Crystal; Space group; Case; Method; Remark; Surface energy σ [J/m^2]
zincblende copper(I) chloride(110) slab; F-43m, no. 216; 7.5 Å thick film; DFT-PBE; -; 0.06
hexagonal molybdenum phosphide(11-20) slab; -; 8.1 Å thick film; MACE-MPA-0 (machine-learned potential); -; 2.27
beta-gallium nitride(110) slab; -; 9.5 Å thick film; Tersoff (force field); -; 2.04
InBPAs; P3m1; (11-20) surface, 7.4 Å film; PET-MAD-S 1.6 (machine-learned potential); -; 0.37
MnP-type tungsten phosphide(001) slab; -; 9.4 Å thick film; DFT-PBE; -; 2.14
trigonal Te; P3121; (0001) surface, 11.9 Å film; PBE+D3(BJ); -; 0.47
Al5P3As2(11-20) slab; R3m, no. 160; 3.9 Å thick film; DFT-PBE; doubtful: it includes the strain energy of another functional's geometry; 0.65
pyrite-type tin dioxide(001) slab; Pa-3, no. 205; 7.8 Å thick film; rigid-ion Morse (force field); -; 2.28
B2 ruthenium aluminide(110) slab; Pm-3m, no. 221; 8.4 Å thick film; DFT-PBE; -; 2.24
Ga3P2As; P3m1; (11-20) surface, 5.8 Å film; DFT-PBEsol; -; 0.84
Pt2Si; I4/mmm; (100) surface, 3.9 Å film; PET-OMAD-S (machine-learned potential); doubtful; 1.71
YFe2B2(100) slab; I4/mmm, no. 139; 7.2 Å thick film; PET-OMat-S (machine-learned potential); -; 2.32
HZO(010) slab; Pmmn, no. 59; 7.2 Å thick film; DFT-r2SCAN; doubtful: it includes the strain energy of another functional's geometry; 1.22
ThPd2Si2(100) slab; I4/mmm, no. 139; 8.4 Å thick film; PET-OMat-S (machine-learned potential); -; 1.47
gallium niobate(001) slab; C2/m, no. 12; 12.6 Å thick film; DFT-PBEsol; -; 0.68
sodium bismuth sulfide(010) slab; Fdd2, no. 43; 8.7 Å thick film; DFT-r2SCAN; doubtful: it includes the strain energy of another functional's geometry; 0.32